DFT results

formula; symmetry; functional; result
HfNiRuGa; #216; r2SCAN; "unscreened intraband plasma energy 4.19 eV; energy of the lowest-lying plasmon 15.92 eV; solar absorptivity of the opaque material 50 %; luminous transmittance of a 10 nm thick film 27 %; interband ε2 averaged over 800–2500 nm 25"
TaNb₁₄Sn; #123; r2SCAN; "volume-normalized absorption cross section of a small nanosphere in water (400–700 nm) 13 μm²/μm³; volume-normalized absorption cross section of a small nanosphere in water (700–1350 nm) 3.5 μm²/μm³"